First-principles data

Task: estimate the r2SCAN+rVV10 result for Th2PaSbO5 (001) (P4/nmm).
Answer: electron work function 5.5 eV